| compound | space group | system | theory | remark | ΔH_f [eV per atom] |
|---|---|---|---|---|---|
| hexagonal Na₂Zn₂GeSn | P6̄m2 | - | HSE | - | -0.06 |
| tetragonal YBaSe₂F | P4/mmm | - | mBEEF | - | -2.82 |
| orthorhombic GaAlIn₂P₂As₂ | Ima2 | - | WC | doubtful: it includes the strain energy of another functional's geometry | -0.30 |
| monoclinic Se₃S | C2 | C2-ordered, unlike-pair fraction 0% | rev-vdW-DF2 | - | 0.03 |
| Zn6STe5 | P3m1 | - | rSCAN | doubtful: it includes the strain energy of another functional's geometry | -0.58 |
| trigonal Cd₂SnPb₃Se₆ | P3̄m1 | - | GGA-PBEsol | - | -0.49 |
| YRuAu | Imma | - | GGA-PBEsol | - | -0.43 |
| tetragonal PbAgSeF | P4/nmm | - | vdW-DF3-opt1 | - | -1.08 |